Computed values

* Mg3HgSe4 (Pm-3m): WC (remark: doubtful: it includes the strain energy of another functional's geometry) enthalpy of mixing ΔH_mix from the Fm-3m end members MgSe and HgSe 26.49 meV atom⁻¹